Calculations on a (100)-oriented TiPtPdAu surface (I-4m2) (slab thickness = 5.9 Å) with mBEEF yield a work function of 4.77 eV.
Calculations on the (100) surface of BaCuBiAs (P4/nmm) (10.9 Å film) with HSE06 yield a work function of 3.81 eV.
With PBEsol, we obtain for Cd substituting for Ga (CdGa) (site 3 of 3) in Ga$_7$P$_6$As (R3) (1 out of 14) an energy of substitution of 1.53 eV.
Calculations on W substituting for Ta (site 3 of 3) in Ta5CN4 (P-6m2) (20% W) with N12 yield a mean density of states in a window of roughly ±0.4 eV centred on E$_F$ of 0.234 states/eV per atom.